MnScSb₂O₆ in P1, No. 1 by r2SCAN+rVV10 -> volume per atom 15.4 Å3/atom
Ca2CrSbO6 in R3 by r2SCAN+U -> volume per atom 12.6 Å3/atom